Computed values

When a zirconium–lutetium defect pair (Zr_Hf–Lu_Hf) in monoclinic HfO₂ (charge +1, spin 1, about C1 symmetry, nucleus: O with 1 Zr at 2.07 Å, 1 Hf at 2.10 Å, 1 O at 2.34 Å and 1 Lu at 2.43 Å, 2.95 Å from the atom with the most spin) is calculated with HSE06 hybrid DFT, the ¹⁷O hyperfine coupling (Axx + Ayy + Azz)/3 is -26.4 MHz, the uniaxial hyperfine constant b of the oxygen-17 nucleus (A∥ = a + 2b) is -38.1 MHz, the nuclear quadrupole coupling constant of ¹⁷O is -8.82 MHz, the η_EFG is 0.33, the ∫(ρ↑ − ρ↓) dV over the atom's Voronoi cell is 0.486 electrons and the Ns↑ − Ns↓ in the atom's PAW sphere is 0.010 electrons. When substitutional gallium on the zirconium site (Ga_Zr) in m-ZrO₂ (charge +2, spin 3/2, about C1 symmetry, nucleus: O with 2 Zr at 2.05 to 2.11 Å and 1 O at 2.30 Å, 3.07 Å from the atom with the most spin) is calculated with HSE06 hybrid DFT (remark: a lower, rearranged state exists), the ¹⁷O hyperfine coupling (Axx + Ayy + Azz)/3 is -16.0 MHz, the uniaxial hyperfine constant b of the oxygen-17 nucleus (A∥ = a + 2b) is -33.5 MHz, the nuclear quadrupole coupling constant of ¹⁷O is -11.5 MHz, the η_EFG is 0.24, the ∫(ρ↑ − ρ↓) dV over the atom's Voronoi cell is 0.646 electrons and the Ns↑ − Ns↓ in the atom's PAW sphere is 0.011 electrons. When a vacancy–yttrium defect pair (v_O–Y_Al) in α-Al₂O₃ (charge +1, spin 1/2, about C1 symmetry, nucleus: O with 4 Al at 1.87 to 1.96 Å, 3.29 Å from the atom with the most spin) is calculated with PBEsol on HSE06 geometries, the ¹⁷O hyperfine coupling (Axx + Ayy + Azz)/3 is -30.2 MHz, the uniaxial hyperfine constant b of the oxygen-17 nucleus (A∥ = a + 2b) is -5.88 MHz, the nuclear quadrupole coupling constant of ¹⁷O is 2.08 MHz and the ∫(ρ↑ − ρ↓) dV over the atom's Voronoi cell is 0.052 electrons.